Calculated properties

MnNiCuZn in F-43m, No. 216 by DFT (r2SCAN) -> imaginary part of the interband dielectric function at 3 eV 9.9, imaginary part of the interband dielectric function at 5 eV 5.6